Computed values

| Crystal | Symmetry | Case | Theory | Remark | Result |
|---|---|---|---|---|---|
| hexagonal MnB2 | P6/mmm, no. 191 | substitutional Cr on the Mn site, 1 in every 8 substituted | DFT-PBE | - | N(E) within ~0.4 eV of EF 0.283 states/eV per atom; degree of spin polarisation around EF -14.46 %; net spin magnetization integrated over the cell 0.393 Bohr magnetons; maximum spin magnetic moment on a single atom 2.246 Bohr magnetons |
| GeIn2Te4 | - | neutral Te vacancy (6-fold site) in a sheet, 28-atom cell, from the pure elements | DFT-PBEsol | doubtful: the cell's symmetry or starting geometry may have kept it from a lower structure | formation enthalpy 1.30 eV |